CaTiTeO$_6$ in No. 149, chromium-on-titanium substitution, under the most favorable growth conditions for the defect by r2SCAN with HSE06 band edges -> defect formation energy at the valence band maximum (q = +2) -2.16 eV, defect formation energy at the valence band maximum (q = +1) -1.47 eV, defect formation energy at the valence band maximum (q = 0) 0.08 eV, defect formation energy at the valence band maximum (q = -1) 2.80 eV